Calculated properties

r2SCAN predicts that Ca2GaNbN4 [I-4] has an E_f of -1.10 eV atom⁻¹.
r2SCAN gives RbSc3In3(NO2)F20 [P-1] an E_f of -3.09 eV atom⁻¹.